r2SCAN run on V2AlC (vanadium aluminum carbide) in No. 194, interstitial Ag diffusion finished: local magnetic moment on Ag in the transition state = 0 Bohr magnetons, transition-state relaxation volume = 19.5 Å3, shortest Ag–Al separation in the transition-state geometry = 2.24 Å, shortest Ag–V separation in the transition-state geometry = 2.53 Å
r2SCAN run on RuSi (ruthenium monosilicide) in No. 221, one extra Ag atom, having replaced one Si by kick-out, that Si pushed off its site finished: μ(Ag) = 0 Bohr magnetons, V_rel = 29.0 Å3, nearest Ag–Si separation = 2.63 Å, nearest Ag–Ru separation = 2.67 Å
r2SCAN+rVV10 on rescaled PBEsol geometries run on Co (cobalt) in No. 225, silver as a solute on the (111) face, surface: vicinal (332) (unreconstructed), step: B (close-packed, triangular microfacet), terrace width: 11.3 Å, line density: 1 Ag/7.3 Å of step, site: substitutional Ag_Co (top layer, step foot) finished: μ(Ag) = 0.0 Bohr magnetons